DFT results

Task: estimate the MACE-MPA-0 (machine-learned potential) result for Mn2PtIn3 in P4/mmm, #123.
Answer: bulk modulus 76 GPa

Task: estimate the GGA-PBEsol result for B19 VPt in Pmma, #51.
Answer: bulk modulus 267 GPa